DFT results

Crystal, Space group, Functional, Result
Ta7NbN4, "P3m1, #156", DFT-r2SCAN, unit cell dimension a 3.086 angstrom; c-axis lattice parameter 19.50 angstrom
Ba2ZnNAs, "P21/m, #11", DFT-r2SCAN, unit cell dimension a 7.156 angstrom; b-axis length 4.189 angstrom; c-axis lattice parameter 9.194 angstrom